First-principles data

Task: estimate the HSE06 hybrid DFT result for monoclinic Co2PdPtMn8 (C2/m, No. 12) (remark: doubtful: the cell isn't fully relaxed).
Answer: magnetic moment per atom 3.23 μ_B/atom

Q: What does optB88-vdW give for LaPtGaN (P4/nmm) (+2.4% uniaxial strain along [100])?
A: The DOS near E_F (about ±0.2 eV) is 0.334 states/eV per atom.

Q: What does PET-OMat-S (machine-learned potential) give for tetragonal Ti5Co4Al (P4/mmm, No. 123)?
A: The single-crystal elastic constant C44 is 61.86 GPa, the Voigt-Reuss-Hill Poisson ratio ν_VRH is 0.340, the longitudinal acoustic velocity (polycrystalline average) is 5.908 km s⁻¹, the isotropic aggregate V_S is 2.911 km s⁻¹ and the Debye temperature Θ_D from the average sound velocity is 405.1 K.

Q: What does GGA-PBEsol give for orthorhombic DyRuNi (Imma, No. 74) (-3.6% biaxial strain in the (100) plane, other dimensions held) (remark: doubtful: the cells may be in different spin or electronic states, so their differences needn't come from the stated change)?
A: The magnetic moment per atom is 1.64 μ_B/atom.

Q: What does HSE06 hybrid DFT give for MoPtCo (Cmmm)?
A: The computed VBM–CBM gap is 0.00 eV.

Task: estimate the DFT-LDA result for SrNbF6 (Fm-3m) (-3.6% uniaxial strain along [110], other dimensions held).
Answer: computed VBM–CBM gap 0.00 eV

Q: What does GGA-PBEsol give for orthorhombic Yb4SiSe3 (Cmmm, No. 65) (remark: doubtful: the average over energy may be far from the value at the Fermi level itself, and can even change the other way)?
A: The DOS near E_F (about ±0.4 eV) is 5.797 states/eV per atom.

Task: estimate the r2SCAN meta-GGA result for monoclinic Ba2LaIrO6 (C2/m, No. 12).
Answer: V/N 15.8 Å³ per atom

Q: What does HSE06 hybrid DFT give for hexagonal NiWP2 (P63/mmc, No. 194)?
A: The computed VBM–CBM gap is 0.00 eV.

Q: What does OFR2 give for cubic ScB3N4 (P-43m, No. 215) (P-42m order)?
A: The median optical transition energy is 8.200 eV.

Task: estimate the HISS result for tetragonal Ca2NiAu3Ga4 (P-4m2, No. 115) (+3.6% biaxial strain in the (100) plane).
Answer: computed VBM–CBM gap 0.00 eV

Task: estimate the GGA-PBEsol result for monoclinic Ru3OsTe4Se4 (C2/m, No. 12) (-0.75% uniaxial strain along [100]).
Answer: V/N 20.5 Å³ per atom

Task: estimate the r²SCAN+D3(BJ) result for monoclinic C10H10Br2O2 (Cc, No. 9) (at 2 GPa).
Answer: hole effective mass m_h* harmonically averaged over directions 2.083 mₑ

Q: What does MACE-MPA-0 (machine-learned potential) give for tetragonal Pd2AgSb (P4/mmm, No. 123) (remark: without LO-TO splitting)?
A: The ω_max(Γ) is 155 1/cm.

Q: What does r2SCAN meta-GGA give for rhombohedral YCuO3 (R-3c, No. 167)?
A: The DOS near E_F (about ±0.2 eV) is 0.229 states/eV per atom.

Q: What does r2SCAN meta-GGA give for Sn6Al2PN (C2/m)?
A: The formation energy is 0.37 eV per atom.

Task: estimate the r2SCAN meta-GGA result for tetragonal Ag8Ni (I4/mmm, No. 139) (+3% biaxial strain in the (001) plane).
Answer: a-axis lattice constant 8.871 Å, lattice parameter c 3.814 Å, theoretical density 10.20 g/cm³, average nearest-neighbor distance 2.791 Å, minimum first-shell distance around Ag 2.774 Å and maximum first-shell Ag–neighbour separation r_max 3.023 Å

Task: estimate the MACE-MPA-0 (machine-learned potential) result for tetragonal Ba2MnSO6 (P4/mmm, No. 123) (remark: not the ground state).
Answer: VRH shear modulus G 73.89 GPa, polycrystalline Young's modulus (Hill) 180.3 GPa, single-crystal elastic constant C11 195.8 GPa, single-crystal elastic constant C12 76.27 GPa, single-crystal elastic constant C13 66.26 GPa and single-crystal elastic constant C33 163.4 GPa

Q: What does OFR2 give for monoclinic Mg2SnGe2O8 (C2/m, No. 12) (remark: doubtful: it includes the strain energy of another functional's geometry)?
A: The formation energy is -2.02 eV per atom.

Q: What does HSE06 hybrid DFT give for Pd6CuAuIn2 (P-1) (-0.8% biaxial strain in the (001) plane)?
A: The computed VBM–CBM gap is 0.00 eV.

Task: estimate the rVV10 result for triclinic C4H16B5NO11 (P1, No. 1) (+0.75% biaxial strain in the (001) plane) (remark: doubtful: the cell isn't fully relaxed).
Answer: hole effective mass m_h* harmonically averaged over directions 8.182 mₑ, E_strained − E_unstrained 0.151 meV per atom and average in-plane stress (tensile positive) 0.316 GPa

Q: What does HSE06 hybrid DFT give for tetragonal Ba4CuAuSb2 (P4/mmm, No. 123)?
A: The theoretical density is 6.201 g/cm³, the average nearest-neighbor distance is 3.577 Å, the a-axis lattice constant is 5.840 Å, the lattice parameter c is 8.269 Å and the mean bond length between the Sb site and its 8 nearest neighbours is 3.578 Å.

Q: What does vdW-DF3-opt2 give for monoclinic PdAu2F5 (C2/m, No. 12) (remark: doubtful: the average over energy may be far from the value at the Fermi level itself, and can even change the other way)?
A: The DOS near E_F (about ±0.2 eV) is 0.350 states/eV per atom.

Task: estimate the GGA-PBEsol result for tetragonal ordered ZnSe0.2Te0.8 (I-4, No. 82).
Answer: V/N 26.8 Å³ per atom